{"compound": "HF attack on cluster-modeled low-k organosilicate (Si(CH3)F2-OSiH3) in water with Si-O bond rupture", "system": "explicit solvation by 3 further H2O, 1 mol dm⁻³ etchant, by an associative mechanism", "method": "ωB97M-V/SMD//B3LYP-D4", "remark": "this method missed its lab check", "ΔGRC relative to isolated reactants (T = 25 °C) [kJ/mol]": 34.0, "Gibbs activation energy ΔG‡ of TS1 measured from the separate reactants (2 H transfers with formation of the Si-F bond, 25 °C) [kJ/mol]": 51.8, "free energy of intermediate 1 (adduct) at 25 °C with respect to the separated reactants [kJ/mol]": 42.1, "ΔG‡(TS2, H transfer) measured from the separated reactants at 25 °C [kJ/mol]": 52.0, "G(INT2, adduct) − G(separated reactants) at 25 °C [kJ/mol]": 46.4, "relative Gibbs energy of TS3 (Si-O scission, 25 °C, separated reactants = 0) [kJ/mol]": 47.1}
{"compound": "Si(SiH3)2F-H + H2O2 + F⁻ reaction in water oxidizing the Si-H bond (silicon cluster model)", "system": "extra explicit H2O: 3, etchant: 1 M and preassociated, oxidation: multistep", "method": "ωB97M-V/C-PCM//B3LYP-D4", "remark": "this method missed its lab check", "ΔGRC relative to isolated reactants (T = 25 °C) [kJ/mol]": 15.9, "ΔG(separated reactants → intermediate adduct) at 25 °C [kJ/mol]": 11.6, "ΔG‡ of TS2 for H transfer with O–H formation, Si–H cleavage and O–O cleavage at 25 °C, measured from the separated reactants [kJ/mol]": 75.8, "ΔGPC relative to isolated reactants (T = 25 °C) [kJ/mol]": -441.1}
{"compound": "the aqueous cleavage of the Ti-O bond of Ti(OH)3-OTi(OH)3 (a cluster model of TiO2) by HBr", "system": "3 further explicit waters, etchant at 1 mol/L, its parts already together, a path on which the metal first binds the new group", "method": "ωB97M-V/SMD//B3LYP-D4", "remark": "this method missed its lab check; includes the metal's uptake of water; the metal may hold too few waters; forms with a further bridge, which can be much lower, were left out", "ΔGRC relative to isolated reactants (T = 25 °C) [kJ/mol]": -36.5, "Gibbs free energy of the first transition state (Ti-Br bond formation) relative to the separated reactants at 25 °C [kJ/mol]": 3.0, "free energy at 25 °C of the intermediate with the bond unbroken and a new non-aqua ligand on the metal centre, relative to the isolated reactants [kJ/mol]": -5.1, "ΔGPC relative to isolated reactants (T = 25 °C) [kJ/mol]": 6.4}
{"compound": "the aqueous cleavage of the Ge-H bond of Ge(GeH3)3-H (a cluster model of germanium) by NH2O⁻", "system": "3 further explicit waters, etchant at 1 mol/L, direct path with no adduct", "method": "ωB97M-V/SMD//B3LYP-D4", "remark": "this method missed its lab check", "ΔGRC relative to isolated reactants (T = 25 °C) [kJ/mol]": 23.6, "G(TS) − ΣG(isolated reactants) at 25 °C for Ge–O formation and Ge–H scission with H transfer [kJ/mol]": 122.9, "ΔGPC relative to isolated reactants (T = 25 °C) [kJ/mol]": 34.0}
{"compound": "oxidation of the Si–Ge linkage in the SiGe model compound SiF3–Ge(SiH3)3 with AcOOH in H2O", "system": "3 additional explicit water molecules, 1 M etchant, stepwise oxidation", "method": "ωB97M-V/SMD//B3LYP-D4", "remark": "this method missed its lab check", "ΔGRC relative to isolated reactants (T = 25 °C) [kJ/mol]": 23.7, "Gibbs free energy of the first transition state (Si-O bond formation and H transfer) relative to the separated reactants at 25 °C [kJ/mol]": 30.5, "free energy of intermediate 1 (adduct) at 25 °C with respect to the separated reactants [kJ/mol]": 20.2, "free energy of the second transition state (formation of the Si–O bond) relative to the isolated reactants at 25 °C [kJ/mol]": 40.7, "G(INT2, adduct) − G(separated reactants) at 25 °C [kJ/mol]": 18.6, "Gibbs energy of the third transition state relative to the separated reactants (Ge-O forms, Si-Ge breaks and O-O breaks, 25 °C) [kJ/mol]": 39.7}
{"compound": "Si–O bond cleavage by aqueous OH⁻ in the low-k organosilicate cluster model Si(CH3)(OH)2-OSiH3", "system": "explicit solvation by 2 further H2O, 1 mol dm⁻³ etchant, by an associative mechanism", "method": "PBE0-D3(BJ)/SMD//B3LYP-D4", "remark": "this method missed its lab check", "ΔGRC relative to isolated reactants (T = 25 °C) [kJ/mol]": -18.7, "Gibbs free energy of the first transition state (Si-O bond formation) relative to the separated reactants at 25 °C [kJ/mol]": 41.5, "ΔG(separated reactants → intermediate adduct) at 25 °C [kJ/mol]": 22.2, "G(TS2) − G(separated reactants) for the Si–O bond-breaking step at 25 °C [kJ/mol]": 32.3, "ΔGPC relative to isolated reactants (T = 25 °C) [kJ/mol]": -28.1}
{"compound": "reaction of the SnO2 model cluster Sn(OH)3-OSn(OH)3 with HF2⁻ and NH4⁺ in water that breaks the Sn–O bond", "system": "with 3 extra waters treated explicitly, 1 mol L⁻¹ preassembled etchant, metal first coordinates the incoming group", "method": "PBE0-D3(BJ)/SMD//B3LYP-D4", "remark": "this method missed its lab check; includes the metal's uptake of water; the metal may hold too few waters; forms with a further bridge, which can be much lower, were left out", "ΔGRC relative to isolated reactants (T = 25 °C) [kJ/mol]": -76.1, "Gibbs free energy of the first transition state (Sn-F bond formation and H transfer) relative to the separated reactants at 25 °C [kJ/mol]": -57.8, "relative free energy ΔG of IM1 at 25 °C (bond still intact, new ligand other than water at the metal centre, separated reactants taken as zero) [kJ/mol]": -107.7, "free energy of the second transition state (formation of the Sn–F bond) relative to the isolated reactants at 25 °C [kJ/mol]": -70.9, "ΔG(separated reactants → Int2) at 25 °C, with the bond still intact and a new ligand other than water on the metal [kJ/mol]": -126.3, "relative Gibbs energy of TS3 (Sn-O scission, 25 °C, separated reactants = 0) [kJ/mol]": -79.3}
{"compound": "wet-chemical scission of the organosilicate low-k model compound Si(OH)F2–CH3 at its Si–C bond by OH⁻ plus N(CH3)4⁺ in aqueous medium", "system": "3 extra explicit H2O, [preassociated etchant] = 1 M, associative mechanism", "method": "ωB97M-V/C-PCM//B3LYP-D4", "remark": "this method missed its lab check", "ΔGRC relative to isolated reactants (T = 25 °C) [kJ/mol]": -37.6, "Gibbs activation energy ΔG‡ of TS1 measured from the separate reactants (2 H transfers with formation of the Si-O bond, 25 °C) [kJ/mol]": 18.5, "ΔG(separated reactants → intermediate adduct) at 25 °C [kJ/mol]": -44.9, "ΔG of TS2 vs. separated reactants (Si–C cleavage + H transfer, 25 °C) [kJ/mol]": 100.7, "ΔGPC relative to isolated reactants (T = 25 °C) [kJ/mol]": -143.0}
{"compound": "GeH2(SiH3)-SiH3 + HO2⁻ reaction in aqueous solution (Ge–Si bond oxidation, SiGe cluster model)", "system": "4 additional explicit water molecules, 1 M etchant, stepwise oxidation", "method": "LC-ωPBE-D3(BJ)/SMD//B3LYP-D4", "remark": "this method missed its lab check", "ΔGRC relative to isolated reactants (T = 25 °C) [kJ/mol]": 19.3, "Gibbs free energy of the first transition state (Si-O bond formation) relative to the separated reactants at 25 °C [kJ/mol]": 33.2, "free energy of INT1 (bond still intact) relative to isolated reactants at 25 °C [kJ/mol]": 29.2, "G(TS2) − G(separated reactants) for the Ge–Si bond-breaking step at 25 °C [kJ/mol]": 74.1, "G(INT2) − G(separated reactants) at 25 °C (bond cleaved, no new bond in its place) [kJ/mol]": 40.2, "Gibbs energy of the third transition state relative to the separated reactants (Ge-O forms, O-O breaks and H transfer, 25 °C) [kJ/mol]": 72.0}
{"compound": "In-P bond breaking by acid hydrolysis (H3O⁺, aqueous) in the In(OH)2(H2O)-PH2 cluster model of InP", "system": "no extra explicit waters, [etchant] = 1 mol/L, by hydrolysis", "method": "LC-ωPBE-D3(BJ)/SMD//B3LYP-D4", "remark": "this method missed its lab check; includes the metal's uptake of water; the metal may hold too few waters; with so few waters the separated reactants lie too high, so the etchant seems too reactive", "ΔGRC relative to isolated reactants (T = 25 °C) [kJ/mol]": -93.4, "free energy of the first TS referenced to the isolated reactants, 2 H transferred, T = 25 °C [kJ/mol]": 4.6, "Gibbs free energy of the intermediate (bond intact, no new ligand other than water on the metal) relative to the separated reactants at 25 °C [kJ/mol]": -66.9, "ΔGPC relative to isolated reactants (T = 25 °C) [kJ/mol]": -31.2}
{"compound": "aqueous cleavage of the Si-O bond of Si(OH)3-OAs(OH)2 (a cluster model of arsenic-doped oxide) by HF with HCl", "system": "3 extra explicit H2O, [preassociated etchant] = 1 M, associative mechanism", "method": "ωB97M-V/C-PCM//B3LYP-D4", "remark": "this method missed its lab check", "ΔGRC relative to isolated reactants (T = 25 °C) [kJ/mol]": 15.8, "Gibbs free energy of the first transition state (Si-F bond formation and H transfer) relative to the separated reactants at 25 °C [kJ/mol]": 40.2, "free energy of intermediate 1 (adduct) at 25 °C with respect to the separated reactants [kJ/mol]": 13.8, "G(INT2, adduct) − G(separated reactants) at 25 °C [kJ/mol]": 28.8, "Gibbs free energy change for forming the third intermediate (adduct) from the isolated reactants at 25 °C [kJ/mol]": 10.2, "G(TS4) − G(separated reactants) for Si-O cleavage at 25 °C [kJ/mol]": 19.1}
{"compound": "neutral Si–N bond hydrolysis in SiF3–N(CH3)2 (SiCN cluster model) in water", "system": "associative route in pure H₂O, 3 explicit waters in addition to the reactants", "method": "ωB97M-V/C-PCM//B3LYP-D4", "remark": "this method missed its lab check", "ΔGRC relative to isolated reactants (T = 25 °C) [kJ/mol]": 29.6, "Gibbs free energy of the first transition state (Si-O bond formation) relative to the separated reactants at 25 °C [kJ/mol]": 42.2, "free energy of intermediate 1 (adduct) at 25 °C with respect to the separated reactants [kJ/mol]": 29.6, "G(INT2, adduct) − G(separated reactants) at 25 °C [kJ/mol]": 39.6, "Gibbs free energy change for forming the third intermediate (adduct) from the isolated reactants at 25 °C [kJ/mol]": -54.2, "Gibbs free energy of TS4 relative to the separated reactants (Si-N cleavage, 2 H transfers) at 25 °C [kJ/mol]": -12.5}
{"compound": "Si–O bond hydrolysis of SiH3-OH in water", "system": "associative route in pure H₂O, 3 explicit waters in addition to the reactants", "method": "DLPNO-CCSD(T)/CBS//B3LYP-D4 plus ωB97M-V/SMD solvation", "remark": "this method missed its lab check", "ΔGRC relative to isolated reactants (T = 25 °C) [kJ/mol]": 12.5, "ΔG(separated reactants → intermediate adduct) at 25 °C [kJ/mol]": 108.4, "ΔGPC relative to isolated reactants (T = 25 °C) [kJ/mol]": 12.4}
{"compound": "the aqueous cleavage of the Zr-O bond of Zr(OH)3-OZr(OH)3 (a cluster model of ZrO2) by acid hydrolysis with H3O⁺", "system": "6 further explicit waters, etchant at 1 mol/L, hydrolysis", "method": "ωB97M-V/C-PCM//B3LYP-D4", "remark": "this method missed its lab check; includes the metal's uptake of water; the metal may hold too few waters; forms with a further bridge, which can be much lower, were left out", "ΔGRC relative to isolated reactants (T = 25 °C) [kJ/mol]": -182.1, "Gibbs energy of the transition state relative to the separated reactants (Zr-O forms and Zr-O breaks, 25 °C) [kJ/mol]": -110.6, "ΔGPC relative to isolated reactants (T = 25 °C) [kJ/mol]": -149.1}
{"compound": "the aqueous cleavage of the Si-N bond of SiF3-NHSi(NH2)3 (a cluster model of silicon nitride) by HF2⁻", "system": "3 further explicit waters, etchant at 1 mol/L, associative path", "method": "ωB97M-V/SMD//B3LYP-D4", "remark": "this method missed its lab check", "ΔGRC relative to isolated reactants (T = 25 °C) [kJ/mol]": 23.6, "Gibbs free energy of the first transition state (Si-F bond formation) relative to the separated reactants at 25 °C [kJ/mol]": 36.4, "free energy of intermediate 1 (adduct) at 25 °C with respect to the separated reactants [kJ/mol]": -45.4, "free energy of the second transition state (formation of the Si–F bond) relative to the isolated reactants at 25 °C [kJ/mol]": -14.1, "G(INT2, adduct) − G(separated reactants) at 25 °C [kJ/mol]": -49.0, "ΔG(TS3, H transfer) vs. separated reactants at 25 °C [kJ/mol]": -23.9}